compound & symmetry & case & functional & result \\
\hline
hafnium trisulfide & - & free-standing 2D crystal & DFT-PBE & ionization potential 6.0 eV \\
CdI2-type hafnium diselenide & - & free-standing 2D crystal, 4-layer stack & r2SCAN+D3(BJ) & ionization potential 5.9 eV \\
cupric oxide & P4_2/mmc & H substitutional on O, 1 out of 16 & SevenNet-l3i5 (machine-learned potential) & substitution energy 2.0 eV \\
TaW & Cmmm & (010) surface, 6.9 Å film & SevenNet-0 (machine-learned potential) & surface energy 3.1 J/m² \\